Calculated properties

compound & case & theory & remark & result \\
\hline
bare cubic TaN(100), distorted & reaction MoCl5 → MoCl4* + Cl*, 1.54 nm² cell & RPBE//r2SCAN+rVV10 & r2SCAN+rVV10 missed its lab check on barriers; a structure isn't fully relaxed; from a constrained structure, not a true saddle; its electronic state is in doubt; the ideal slab's distortion is peculiar to this cell & transition-state energy (relative to the separated reactants) -4.52 eV \\
Cu(111) (clean surface) & reaction HfCp(NMe2)3 → Hf(C5H5)(NMe2)2* + NMe2* (HfCp(NMe2)3 = (cyclopentadienyl)tris(dimethylamido)hafnium) at a full inhibitor layer of thiophene (bound by thiophene → C4H3S* + ½ H2; 4.7 per nm²), less one molecule per cell,, 1.48 nm² cell & optB88-vdW//r2SCAN+rVV10 & not checked against measurements; a surface atom is drawn up, over an unknown barrier; an unconfirmed saddle; the inhibitors move aside, over an unknown barrier & transition-state energy (relative to the separated reactants) 1.04 eV; activation barrier (from the adsorbed state) 1.96 eV; shift of the transition-state energy by the inhibitor (inhibited less uninhibited surface, each at its best site) 1.44 eV \\
Ru(0001) (clean surface) & reaction MeSO3H → CH3O3S* + H* (by C-H scission; MeSO3H = methanesulfonic acid), 1.01 nm² cell & RPBE//r2SCAN+rVV10 & r2SCAN+rVV10 missed its lab check on barriers & transition-state energy (relative to the separated reactants) 1.07 eV \\
disordered RuO2 layer on Ru(0001), with 3.8 OH per nm² (a model of ruthenium's native oxide) & reaction [C5H7O2]* + Ru(EtCp)2 → EtCp* + [C5H7O2]Ru(EtCp)* (Ru(EtCp)2 = bis(ethylcyclopentadienyl)ruthenium) at a full inhibitor layer of acetylacetone (enol) (bound by Hacac + OH* → C5H7O2* + H2O; 2.5 per nm²), less one molecule per cell,, 1.57 nm² cell & optB88-vdW//r2SCAN+rVV10 & not checked against measurements; from a constrained structure, not a true saddle; its electronic state is in doubt; one patch of a glass that a learned potential made & transition-state energy (relative to the separated reactants) 2.18 eV; activation barrier (from the adsorbed state) 3.72 eV \\
TiN (100), bare & reaction Ru(cymene)(chd) → Ru(cymene)* + chd* (Ru(cymene)(chd) = (1,3-cyclohexadiene)(p-cymene)ruthenium) at a full inhibitor layer of acetylacetone (enol) (bound by Hacac → C5H7O2* + ½ H2; 3.4 per nm²), less one molecule per cell,, 1.78 nm² cell & r2SCAN+rVV10 & not checked against measurements; from a constrained structure, not a true saddle & transition-state energy (relative to the separated reactants) 4.24 eV \\
W(110) (clean surface) & reaction [C4H9S]* + ZrCp(NMe2)3 → NMe2* + [C4H9S]Zr(C5H5)(NMe2)2 (ZrCp(NMe2)3 = (cyclopentadienyl)tris(dimethylamido)zirconium) at a full inhibitor layer of butanethiol (bound by BuSH → C4H9S* + ½ H2; 6.1 per nm²), less one molecule per cell,, 1.48 nm² cell & rev-vdW-DF2//r2SCAN+rVV10 & not checked against measurements; from a constrained structure, not a true saddle; the reference layer relaxed to a lower form & transition-state energy (relative to the separated reactants) 6.19 eV; activation barrier (from the adsorbed state) 6.74 eV \\
SiOCH model surface of methylated a-SiO$_{2}$ (2.8 Si-CH$_{3}$/nm², 1.4 OH/nm²) & reaction Ru(tmm)(CO)3 → Ru(tmm)(CO)2* + CO (Ru(tmm)(CO)3 = tricarbonyl(trimethylenemethane)ruthenium) at a full inhibitor layer of 1,3-diisopropylimidazol-2-ylidene (bound by IiPr + H* → C9H17N2*; 0.7 per nm²), 1.45 nm² cell & ωB97M-V//r2SCAN+rVV10 & not checked against measurements; from a constrained structure, not a true saddle; one patch of a glass that a learned potential made; the slab may have a lower form & transition-state energy (relative to the separated reactants) 2.00 eV; activation barrier (from the adsorbed state) 2.60 eV; shift of the transition-state energy by the inhibitor (inhibited less uninhibited surface, each at its best site) 0.88 eV \\
amorphous Al2O3 with 7.2 OH per nm² & reaction O-H* + MoO2Cl2 → O-MoO2Cl* + HCl at a full inhibitor layer of pinacolborane (bound by HBpin + H* → BC6H12O2* + H2; 2.7 per nm²), 1.11 nm² cell & r2SCAN+rVV10 & not checked against measurements; from a constrained structure, not a true saddle; one patch of a glass that a learned potential made; the slab has a lower form & transition-state energy (relative to the separated reactants) 0.31 eV; activation barrier (from the adsorbed state) 0.92 eV \\
bare Co(0001) & reaction C2H5O* + H2 → EtOH + H* at a full inhibitor layer of ethanol (bound by EtOH → C2H5O* + ½ H2; 5.4 per nm²), 1.47 nm² cell & optB88-vdW//r2SCAN+rVV10 & r2SCAN+rVV10 missed its lab check on layers' densities and losses & transition-state energy (relative to the separated reactants) 0.63 eV; reaction energy (from the separated reactants to the adsorbed products) -0.23 eV; reaction energy (from the separated reactants to the separated products) 0.36 eV; desorption energy of the gaseous product 0.59 eV \\
amorphous HfO2 with 6.7 F per nm² & reaction HfCl4 → HfCl4* (between the inhibitors) at a full inhibitor layer of aniline (bound by aniline → aniline*; 3.3 per nm²), less one molecule per cell,, 1.19 nm² cell & optB88-vdW//r2SCAN+rVV10 & not checked against measurements; a lower path may exist; one patch of a glass that a learned potential made; the slab has a lower form; the top may be a constrained point on the way into the layer & transition-state energy (relative to the separated reactants) -0.78 eV; activation barrier (from the adsorbed state) 0.48 eV \\
Si$_{0.5}$Ge$_{0.5}$(100) surface with each dimer's Si bearing OH and its Ge bearing H, on alternate sides of the dimer row & reaction O-[C3H9Si]* + Hf(NMe2)4 → O-Hf(NMe2)3* + [C3H9Si]NMe2 (Hf(NMe2)4 = tetrakis(dimethylamido)hafnium) at a full inhibitor layer of (dimethylamino)trimethylsilane (bound by SiMe3(NMe2) + H* → SiC3H9* + C2H7N; 3.3 per nm²), less one molecule per cell,, 1.22 nm² cell & HSE06-D3(BJ)//r2SCAN+rVV10 & not checked against measurements; from a constrained structure, not a true saddle; one random arrangement of the alloy & transition-state energy (relative to the separated reactants) 1.57 eV; activation barrier (from the adsorbed state) 2.42 eV \\
clean C54-TiSi$_{2}$(001) surface & reaction Ru(C6H6)(chd) → C12H13Ru* + H* (by C-H scission; Ru(C6H6)(chd) = (benzene)(1,3-cyclohexadiene)ruthenium), 1.57 nm² cell & optB88-vdW//r2SCAN+rVV10 & r2SCAN+rVV10 missed its lab check on barriers; a higher saddle may lie on the way; the slab has a lower form & transition-state energy (relative to the separated reactants) -2.49 eV \\
Mo(110) (clean surface) & reaction MoCl5 → MoCl5* (between the inhibitors) at a full inhibitor layer of hexanethiol (bound by HexSH → C6H13S* + ½ H2; 5.9 per nm²), less one molecule per cell,, 1.54 nm² cell & optB88-vdW//r2SCAN+rVV10 & not checked against measurements; the inhibitors move aside, over an unknown barrier; the reference layer relaxed to a lower form; the top may be a constrained point on the way into the layer & transition-state energy (relative to the separated reactants) -1.01 eV \\
Pt(111) (clean surface) & reaction Hf(NMe2)4 → C8H23HfN4* + H* (by C-H scission; Hf(NMe2)4 = tetrakis(dimethylamido)hafnium) at a full inhibitor layer of butanal (bound by butanal → C4H7O* + ½ H2; 5.4 per nm²), less one molecule per cell,, 1.67 nm² cell & rev-vdW-DF2//r2SCAN+rVV10 & not checked against measurements; the reference layer relaxed to a lower form & transition-state energy (relative to the separated reactants) 0.47 eV; activation barrier (from the adsorbed state) 1.01 eV; shift of the transition-state energy by the inhibitor (inhibited less uninhibited surface, each at its best site) 3.24 eV \\
amorphous Si3N4 with 4.3 NH2 and 4.3 NH per nm², carrying the product of Ru(PhEt)(Et-chd) → Ru(PhEt)* + Et-chd & reaction Ru(PhEt)* + H2 → Ru(H2)* + PhEt (with the co-reactant's H-H bond parted), 1.16 nm² cell & r2SCAN+rVV10 & not checked against measurements; a lower path may exist; from a constrained structure, not a true saddle; its edge-sharing tetrahedra may be unusually reactive; one patch of a glass that a learned potential made; the precursor's own reaction is doubtful; the reference surface relaxed to a lower form; the slab has a lower form; the surface rearranged as it relaxed & transition-state energy (relative to the separated reactants) 0.66 eV \\